{"formula": "NiRh3In4", "sg": "I4/mmm", "xc": "r²SCAN", "permittivity at 633 nm (ε1)": -1.7, "permittivity at 633 nm (ε2)": 13}
{"formula": "Mn2AsP", "sg": "Pmma", "xc": "r²SCAN", "permittivity at 633 nm (ε1)": -5.3, "permittivity at 633 nm (ε2)": 14}
{"formula": "V6IrGe", "sg": "Pm-3", "xc": "r²SCAN", "permittivity at 633 nm (ε1)": -5.1, "permittivity at 633 nm (ε2)": 34}
{"formula": "Zr5Ga2Sb", "sg": "I4/mcm", "xc": "r²SCAN", "permittivity at 633 nm (ε1)": 2.6, "permittivity at 633 nm (ε2)": 14}
{"formula": "Lu2CoB6", "sg": "Pbam", "xc": "r²SCAN", "permittivity at 633 nm (ε1)": 6.8, "permittivity at 633 nm (ε2)": 16}
{"formula": "ZrMo2Al4", "sg": "I4/mmm", "xc": "r²SCAN", "permittivity at 633 nm (ε1)": 0.11, "permittivity at 633 nm (ε2)": 17}
{"formula": "Y2Pt4GaGe3", "sg": "P-4m2", "xc": "r²SCAN", "permittivity at 633 nm (ε1)": -3.9, "permittivity at 633 nm (ε2)": 11}
{"formula": "Cu2AuGeS4", "sg": "I-42m", "xc": "r²SCAN", "permittivity at 633 nm (ε1)": 7.1, "permittivity at 633 nm (ε2)": 1.2}
{"formula": "Pd4Cu3Ag2", "sg": "C2/m", "xc": "r²SCAN", "permittivity at 633 nm (ε1)": -8.1, "permittivity at 633 nm (ε2)": 17}
{"formula": "Pd2PtSe6", "sg": "C2/m", "xc": "r2SCAN+rVV10", "permittivity at 633 nm (ε1)": 6.8, "permittivity at 633 nm (ε2)": 24}
{"formula": "Sr2Pt3Zn4", "sg": "Cmce", "xc": "r²SCAN", "permittivity at 633 nm (ε1)": -4.1, "permittivity at 633 nm (ε2)": 16}
{"formula": "Y3Mg3PtCuAu", "sg": "P-6", "xc": "r²SCAN", "permittivity at 633 nm (ε1)": -8.4, "permittivity at 633 nm (ε2)": 18}
{"formula": "La7Sb", "sg": "Fm-3m", "xc": "r²SCAN", "permittivity at 633 nm (ε1)": -15, "permittivity at 633 nm (ε2)": 18}
{"formula": "BaPtAgIn", "sg": "R3m", "xc": "r²SCAN", "permittivity at 633 nm (ε1)": -5.7, "permittivity at 633 nm (ε2)": 7.0}
{"formula": "ScZr3", "sg": "Imm2", "xc": "r²SCAN", "permittivity at 633 nm (ε1)": -0.06, "permittivity at 633 nm (ε2)": 29}
{"formula": "Sr2MgPd4In3", "sg": "P-4m2", "xc": "r²SCAN", "permittivity at 633 nm (ε1)": -11, "permittivity at 633 nm (ε2)": 10}
{"formula": "Sc2PtIn8", "sg": "P4/mmm", "xc": "r²SCAN", "permittivity at 633 nm (ε1)": -8.0, "permittivity at 633 nm (ε2)": 28}
{"formula": "Ta3Ga2C", "sg": "P4_132", "xc": "r²SCAN", "permittivity at 633 nm (ε1)": 4.8, "permittivity at 633 nm (ε2)": 32}
{"formula": "Sc6PSe5", "sg": "C2/m", "xc": "r²SCAN", "permittivity at 633 nm (ε1)": -1.9, "permittivity at 633 nm (ε2)": 4.5}
{"formula": "YScPTe", "sg": "R3m", "xc": "r²SCAN", "permittivity at 633 nm (ε1)": 6.9, "permittivity at 633 nm (ε2)": 12}
{"formula": "Ba2PtAu6Zn", "sg": "C2/m", "xc": "r²SCAN", "permittivity at 633 nm (ε1)": -0.59, "permittivity at 633 nm (ε2)": 13}
{"formula": "CaScPt", "sg": "P4/nmm", "xc": "r²SCAN", "permittivity at 633 nm (ε1)": -6.1, "permittivity at 633 nm (ε2)": 15}
{"formula": "TaNbIr2", "sg": "P4/mmm", "xc": "r²SCAN", "permittivity at 633 nm (ε1)": 15, "permittivity at 633 nm (ε2)": 18}
{"formula": "V6MoRh", "sg": "Cmmm", "xc": "r²SCAN", "permittivity at 633 nm (ε1)": -4.2, "permittivity at 633 nm (ε2)": 28}
{"formula": "YB2C2", "sg": "I4/mcm", "xc": "r²SCAN", "permittivity at 633 nm (ε1)": 1.4, "permittivity at 633 nm (ε2)": 4.3}
{"formula": "Ni2Al", "sg": "Pnma", "xc": "r²SCAN", "permittivity at 633 nm (ε1)": -7.1, "permittivity at 633 nm (ε2)": 16}
{"formula": "InTaSe2", "sg": "P-6m2", "xc": "r²SCAN", "permittivity at 633 nm (ε1)": 0.97, "permittivity at 633 nm (ε2)": 9.7}
{"formula": "LaMgNiAl", "sg": "Amm2", "xc": "r²SCAN", "permittivity at 633 nm (ε1)": -0.31, "permittivity at 633 nm (ε2)": 25}
{"formula": "Sr2PdPtAl4", "sg": "Amm2", "xc": "r²SCAN", "permittivity at 633 nm (ε1)": -5.5, "permittivity at 633 nm (ε2)": 9.8}
{"formula": "Hf3ZnIn2", "sg": "P4/mmm", "xc": "r²SCAN", "permittivity at 633 nm (ε1)": 2.5, "permittivity at 633 nm (ε2)": 16}
{"formula": "Nb2ZnC", "sg": "P6_3/mmc", "xc": "r²SCAN", "permittivity at 633 nm (ε1)": 1.4, "permittivity at 633 nm (ε2)": 24}
{"formula": "PtGa2Al8", "sg": "C2/m", "xc": "r²SCAN", "permittivity at 633 nm (ε1)": -23, "permittivity at 633 nm (ε2)": 42}